## zinc-blende GaAs (F-43m)
HSE06@PBE results
calculated bandgap energy: 0.86 eV
experiment: band gap = 1.43 eV (zincblende)

## alpha-potassium hydrogen fluoride(100) slab (I4/mcm), 10.9 Å thick layer
DFT-PBE results
ionization potential: 8.02 eV